LaInO3 (space group No. 194), under biaxial strain of -1.2% in the (0001) plane
functional: M06
calculated band gap: 3.99 eV